First-principles data

According to r²SCAN, the (112) surface of La4Zn2O in I4/mmm has an E_vac − E_F of 3.17 eV.
According to r²SCAN, the (10-11) surface of Th2Mn2Co15 in R-3m has an E_vac − E_F of 3.78 eV.